Calculated properties

At the r2SCAN level, Fe2Co3Ni3 (space group P-1, No. 2) shows a density of states N(E) averaged over approximately E_F ± 0.4 eV of 0.885 states/eV per atom, a spin polarization P close to the Fermi level of -70.14 % and a maximum atom-resolved spin moment of 2.743 μ_B. At the PBEsol level, the (010) surface of BaNiF4 (space group Cmc21) (14.4 Å film) shows a total magnetic moment per atom of 0.33 Bohr magnetons per atom. According to PBEsol, F substituting for O (next to 1 Ge and 1 Si) in GeSiN2O (space group Pc) (1 in 8) has a substitution energy E_sub of 1.21 eV. At the MGGAC level, a nanosheet of SnZrBr6 (space group C2/m, No. 12) (1L nanosheet) shows an EA of 4.48 eV. At the PBEsol level, Sb substituting for P (Sb_P) (4-fold site) in CaBe2Ge2-type ThCo2P2 (1 of 12 replaced) shows a density of states N(E) averaged over approximately E_F ± 0.4 eV of 0.434 states/eV per atom, a spin polarization P close to the Fermi level of 1.46 %, a net magnetic moment of the simulation cell (spin only) of 3.44 μ_B and a maximum atom-resolved spin moment of 0.696 μ_B. According to PBEsol, Mo substituting for Fe (Mo_Fe) in ScMnFe4 (space group F-43m, No. 216) (Mo doping level: 6.25%) has a density of states N(E) averaged over approximately E_F ± 0.4 eV of 0.994 states/eV per atom, a spin polarization P close to the Fermi level of 21.95 %, a net magnetic moment of the simulation cell (spin only) of 35.58 μ_B and a maximum atom-resolved spin moment of 3.230 μ_B. At the r2SCAN level, the (110) surface of Nb2Al3 (space group C2/m) (9.7 Å film) shows a mean nearest-neighbour distance of 2.679 Å, a film thickness (nucleus to nucleus) of 8.751 Å and a shortest nearest-neighbor distance of 2.575 Å. At the r2SCAN level, a nanosheet of HfSn2S2Se4 (space group C2/m, No. 12) (2 layers thick) shows an IP of 6.17 eV.